Computed values

In2AlAs2Sb (Imm2), (100) surface, 8.7 Å film
functional: HSE06+D3(BJ)
theoretical band gap: 1.62 eV

D022-TiGa$_{3}$ (I4/mmm), (100) face, 5.7 Å thick
functional: PBE
work function: 4.28 eV

Hf5ZrN8 (I-4)
functional: PET-OMat-S (machine-learned potential)
shear modulus (Hill average): 28.56 GPa
Young's modulus (Hill average): 80.26 GPa
highest zone-centre vibration of the computed cell: 784.1 cm⁻¹
energy of mixing from Hf3N4 and Zr3N4 in the I-43d structure: 0.138 meV/atom
Poisson's ratio (Hill average): 0.405

BN (P-6m2), sheet, 1-layer
functional: r²SCAN
electron affinity: 0.80 eV
experiment: BN (cubic, F-43m): electron affinity -0.3 eV

fcc Pd, (001) face, 11.6 Å thick
functional: PBEsol
mean distance to the nearest neighbour: 2.729 Å
distance between the film's outermost nuclei: 9.626 Å
shortest distance between two atoms: 2.724 Å

ZrMn$_{2}$ Laves phase, (10-10) face, 8.4 Å thick
functional: PBEsol
work function: 3.58 eV

YTiO3 (R3c)
functional: PBE
density of states within about 0.4 eV of the Fermi level: 0.417 states/eV per atom
largest spin moment on one atom: 0.717 μB
energy of mixing from Y2O3 and Ti2O3 in the R-3c structure: 36.51 meV/atom
experiment: YTiO3 (Pnma): ordered moment 0.77 μB (powder, for Ti, low temperature, neutron diffraction)

TiN (P6$_{3}$/mmc)
functional: PBEsol
density of states within about 0.4 eV of the Fermi level: 0.365 states/eV per atom

NiCuAl (P3m1)
functional: PBEsol
density of states within about 0.2 eV of the Fermi level: 0.557 states/eV per atom
mean Fermi velocity: 4.757 10⁵ m/s

Al6PAs3Sb2 (Cm), neutral As vacancy (site 2 of 3), 36-atom cell
functional: PBE
mean outward shift of the defect site's first shell of neighbours: -0.262 Å
largest shift of a host atom: 0.604 Å

NbPbS$_{2}$ (P6$_{3}$/mmc), I-on-S substitution, site fraction 1/16
functional: PW91
remark: doubtful: it includes the strain energy of another functional's geometry
substitution energy: 1.33 eV

Si$_{9}$C (Imm2)
functional: MACE-MPA-0 (machine-learned potential)
formation energy: 0.14 eV per atom

NaAlGe (P4/nmm), Hf-on-Na substitution, doped with 12.5% hafnium
functional: PBEsol
density of states within about 0.4 eV of the Fermi level: 0.323 states/eV per atom

L12 Pd$_{3}$Fe, (111) face, 6.7 Å thick
functional: PBE
net magnetic moment: 1.04 μB per atom

diamond-cubic Ge, (110) face, 6.0-Å-thick slab passivated with hydrogen
functional: SCAN
electron affinity: 3.38 eV

InN, (110) film, ~11 Å thick, outermost In replaced by Al
functional: PBEsol
mean distance to the nearest neighbour: 2.007 Å
height between the outermost atoms: 8.225 Å
distance from a replaced site to the nearest atom of the rest of the film: 1.868 Å

LiGaO$_{2}$ (Pna2$_{1}$)
functional: SCAN
remark: doubtful: it includes the strain energy of another functional's geometry
formation energy: -2.24 eV per atom

TaZrCN (P4/mmm), Se-on-N substitution, site fraction 1/8
functional: PBEsol
density of states within about 0.4 eV of the Fermi level: 0.325 states/eV per atom

Li2HfO3 (C2/c), (010) surface, 4.5 Å film
functional: HSE06@PBE
ionization potential: 5.92 eV

In$_{2}$GaSb$_{3}$ (P3m1), neutral Ga vacancy defect, 24-atom cell, chemical potentials of the pure elements
functional: PBEsol
formation energy: 1.99 eV

CsRbLu$_{2}$Se$_{4}$ (C2/m)
functional: PBE
volume: 31.0 Å³ per atom

PtGe, (010) film, ~7 Å thick, outermost Pt replaced by Co
functional: PBEsol
density of states within about 0.2 eV of the Fermi level: 0.691 states/eV per atom
spin polarisation near the Fermi level: -24.64 %
largest spin moment on one atom: 0.288 μB

PtNi5 (Pmmm), (110) surface, 8.4 Å film
functional: EAM (force field)
surface energy: 2.06 J/m²

HInO2 (Pmn21), (100) surface, 6.6 Å film
functional: HSE06@PBE
ionization potential: 8.05 eV

Cs2PtClF5 (I4mm)
functional: PET-MAD-S 1.6 (machine-learned potential)
formation energy: -2.26 eV per atom

Sn$_{2}$Ge$_{2}$SeS$_{7}$, sheet
functional: PBE+D3+SOC
remark: doubtful
ionization potential: 6.40 eV

Ni3Zn2Ga (P4/mmm), (110) surface, 5.9 Å film
functional: PBE
work function: 4.60 eV

BeZnO$_{2}$ (I-42d), (110) face, 4.6 Å thick
functional: PBE
mean distance to the nearest neighbour: 1.652 Å
distance between the film's outermost nuclei: 3.364 Å
shortest distance between two atoms: 1.538 Å

TaNb2HfC3 (R3m), neutral C vacancy (next to 3 Hf and 3 Ta), 28-atom cell, from the pure elements
functional: r²SCAN+SOC
remark: doubtful: it includes the strain energy of another functional's geometry
formation energy: 2.00 eV

TiCrC2 (R-3m), (11-20) surface, 8.8 Å film
functional: r²SCAN
remark: doubtful: it includes the strain energy of another functional's geometry
surface energy: 2.88 J/m²

In$_{2}$AsSb (P3m1)
functional: PBE
volume: 32.9 Å³ per atom

WMo$_{2}$S$_{6}$ (Cm), sheet, 1-layer
functional: PBE
ionization potential: 5.77 eV